1. Nb2SSe3, two-dimensional crystal, on the lattice of Mo2SSe3: DFT-PBE (remark: doubtful) work function 5.5 eV
2. WCoGe2Si2 (space group P4/mmm, tetragonal), on the lattice of WMoGe2Si2: WC density of states within about 0.2 eV of the Fermi level 0.390 states/eV per atom
3. Sc2HgSe2Te2 (space group R3m, rhombohedral): PBE+D3(BJ) density 5.547 g/cm³, mean distance to the nearest neighbour 2.698 Å, lattice constant a 4.209 Å, lattice constant c 41.20 Å, mean distance from the Se site to its first shell of neighbours 2.675 Å
4. NaBiTi2O6 (space group P4mm, tetragonal), +1.5% biaxial strain in the (001) plane, other dimensions held: SevenNet-l3i5+D3(BJ) (machine-learned potential) energy relative to the unstrained cell 4.805 meV/atom, mean in-plane stress, positive in tension 3.998 GPa
5. NbGe2 (space group Fddd, orthorhombic): AM05 (remark: doubtful: it includes the strain energy of another functional's geometry) formation energy -0.4 eV per atom [measured: NbGe2 (P6222): formation enthalpy -20.8 kcal/mol (298 K)]
6. HfZrGe2Se8 (space group C222), on the lattice of HfZrTi2Se8: DFT-PBEsol density of states within about 0.4 eV of the Fermi level 0.585 states/eV per atom
7. InH2F (space group P4/mmm, tetragonal): PET-MAD-S 1.6 (machine-learned potential) lowest optical phonon at the zone centre (negative if imaginary) 79.92 cm⁻¹
8. Sn2GeSiO8 (space group Pm, monoclinic), +0.75% biaxial strain in the (001) plane: rigid-ion Morse (force field) energy relative to the unstrained cell 1.330 meV/atom, mean in-plane stress, positive in tension 2.728 GPa
9. LiGa3 (space group Pm-3m): rev-vdW-DF2 bulk modulus 47 GPa
10. LuMn3Fe4O12 (space group Immm, orthorhombic): PBE+U volume 11 Å³ per atom
11. GeSi5N8 (space group Pm, monoclinic), -3% biaxial strain in the (010) plane, other dimensions held: GFN1-xTB (tight binding) mean electron effective mass 0.80 electron masses
12. SnZn5S6 (space group P3m1, trigonal): DFT-PBEsol (remark: doubtful: the gap is so narrow that the bands may be inverted) hole mass (harmonic mean over directions) 0.542 m_e
13. HfZrN2 (space group P-6m2, hexagonal): DFT-PBEsol density of states within about 0.2 eV of the Fermi level 0.265 states/eV per atom
14. Sc5InN6 (space group C2/m, monoclinic): PET-OMAD-S (machine-learned potential) volume 11 Å³ per atom
15. Li2SrSiO4 (space group P3_121, trigonal): mBJ mean electron effective mass 0.70 electron masses
16. SnSiO4 (space group Cmmm), on the lattice of GeSiO4: DFT (LDA) static dielectric constant 10